DFT results

At the r²SCAN with HSE06 band edges level, Al_Zn in columbite-type zinc metavanadate (under the most favorable growth conditions for the defect) (remark: further charges may be stable) shows a formation energy for EF in the middle of the band gap of -0.26 eV.
According to r²SCAN with HSE06 band edges, Mn_Ga in Ga₅P₃Se₃ in Pmm2 (2g site at (0, 0.34, 0.01), under growth conditions most favorable to the defect) has a formation energy for EF in the middle of the band gap of 0.43 eV.
According to r²SCAN with HSE06 band edges, Fe on Y's site in YAG (Y3Al5O12) in Ia-3d (in the growth that favours it most) has a formation energy for EF in the middle of the band gap of 1.38 eV.
According to r²SCAN with HSE06 band edges, Pb_Bi in bismuth orthogermanate in I4̄3d (under the most favorable growth conditions for the defect) has a formation energy for EF in the middle of the band gap of -0.02 eV.